Calculated properties

Au1 La4 Ni3 (space group Pmm2)
functional: r2SCAN meta-GGA
D$_{calc}$: 8.02 g/cm³
energy relative to competing phases: 22 meV/atom
cohesive energy: 4.54 eV per atom
DOS(E$_{F}$): 0.80 per eV per atom

As2 Ge1 Te4 (space group R-3m), no spin
functional: r2SCAN+D4
D$_{calc}$: 6.19 g/cm³
experiment: As2 Ge1 Te4 (trigonal, R-3m): density 6.26 g/cm³ (X-ray density)

Sc6RhTe2 (space group P-62m)
functional: r2SCAN+rVV10
D$_{calc}$: 5.31 g/cm³
energy relative to competing phases: -2 meV/atom
cohesive energy: 4.89 eV per atom
DOS(E$_{F}$): 0.91 per eV per atom

ordered Sc$_{4.5}$In$_{1.5}$N (space group P4/mmm)
functional: r2SCAN+rVV10
D$_{calc}$: 4.83 g/cm³
energy relative to competing phases: 12 meV/atom
cohesive energy: 5.00 eV per atom
DOS(E$_{F}$): 0.42 per eV per atom

cubic SnTe, no spin
functional: r2SCAN+rVV10
D$_{calc}$: 6.46 g/cm³
cohesive energy: 3.27 eV per atom
DOS(E$_{F}$): 0.002 per eV per atom
experiment: SnTe (Fm-3m): density 6.15 g/cm³ (solid at the melting point), cohesive energy 568 kJ/mol (heats of formation)

1T-TaTe$_{2}$ (space group P-3m1), no spin
functional: r2SCAN+D4
D$_{calc}$: 8.70 g/cm³
DOS(E$_{F}$): 0.60 per eV per atom
experiment: TaTe2 (phase not stated): density 9.4 g/cm³ (monoclinic)

Ta5Al3C (space group P63/mcm)
functional: DFT-LDA
D$_{calc}$: 12.36 g/cm³
energy relative to competing phases: 40 meV/atom
DOS(E$_{F}$): 0.31 per eV per atom

O56 Sc1 Y15 Zr16 (space group R-3m)
functional: r2SCAN meta-GGA
D$_{calc}$: 5.39 g/cm³
energy relative to competing phases: 68 meV/atom
cohesive energy: 7.34 eV per atom